| Formula | Case | Functional | Remark | Average ICOHP of the H-O bonds for added H coordinated to 1 O [eV] | ⟨ICOBI⟩(H–O), added H, CN_O = 1 |
|---|---|---|---|---|---|
| hydroxyl-covered (111) facet of bixbyite-structured Y2O3 carrying 3.1 bridged OH groups per square nanometer, after taking up 1.0 HF per square nanometer | 1.94 nm² surface cell | r2SCAN+rVV10 | from a provisional projection | -9.37 | 0.83 |
| a rearranged form of amorphous SiO2 with F, after adsorbing 0.7 HF per nm² | 1.45 nm² cell | r2SCAN+rVV10 | a rebuilt layer, which a real surface needn't reach; from a provisional projection; one patch of a glass that a learned potential made | -9.25 | 0.78 |
| rearranged, fluorinated (-111) surface of monoclinic ZrO2 with fluorine on it, after adsorbing 6.0 molecules of HF per square nanometer | 1.33 nm² surface cell | r2SCAN+rVV10 | a rebuilt layer, which a real surface needn't reach; from a provisional projection | -9.09 | 0.72 |
| fluorine-terminated wurtzite ZnO(0001) with 5.6 F/nm² in bridging sites, after HF adsorption at 5.5 molecules/nm² | 1.08 nm² surface cell | r2SCAN+rVV10 | a rebuilt layer, which a real surface needn't reach; from a provisional projection; the polar slab has an unscreened field | -9.33 | 0.81 |
| rearranged OH-terminated amorphous Ta2O5 after adsorption of 0.8 HF/nm² | 1.27 nm² surface cell | r2SCAN+rVV10 | from a provisional projection; one patch of a glass that a learned potential made | -9.37 | 0.77 |
| hydroxylated monoclinic HfO2(001), with 7.6 bridging OH per nm², after adsorbing 0.9 HCl per nm² | 1.05 nm² cell | r2SCAN+rVV10 | from a provisional projection | -9.19 | 0.75 |
| initially bare bixbyite In2O3(111), after adsorbing 1.7 HCl per nm² | 1.78 nm² cell | r2SCAN+rVV10 | from a provisional projection | -9.31 | 0.82 |
| initially bare anatase TiO2(101), after adsorbing 3.4 HF per nm² | 1.16 nm² cell | r2SCAN+rVV10 | a rebuilt layer, which a real surface needn't reach; from a provisional projection | -9.26 | 0.77 |
| rearranged OH-terminated amorphous Al2O3 after adsorption of 1.8 HCl/nm² | 1.11 nm² surface cell | r2SCAN+rVV10 | a rebuilt layer, which a real surface needn't reach; from a provisional projection; one patch of a glass that a learned potential made | -9.41 | 0.77 |
| slab of GaN(0001) passivated with OH on ¾ of its uppermost Ga atoms and H2O on the remaining ¼, at an added HCl coverage of 1.0 per nm² | 1.05 nm² surface cell | r2SCAN+rVV10 | from a provisional projection; the polar slab has an unscreened field; the starting surface has a lower form | -9.04 | 0.72 |
| reconstructed, initially bare β-Ga2O3(010) surface with 0.7 HBr/nm² adsorbed | 1.37 nm² surface cell | r2SCAN+rVV10 | from a provisional projection | -9.20 | 0.78 |
| a rearranged form of hydroxylated hexagonal La2O3(0001), with OH, after adsorbing 0.8 HF per nm² | 1.20 nm² cell | r2SCAN+rVV10 | a rebuilt layer, which a real surface needn't reach; from a provisional projection | -9.40 | 0.84 |
| hydroxylated rutile SnO2(110), with 4.7 terminal OH and 4.7 bridging OH per nm², after adsorbing 1.6 HF per nm² | 1.29 nm² cell | r2SCAN+rVV10 | from a provisional projection; sensitive to the slab's thickness | -9.24 | 0.79 |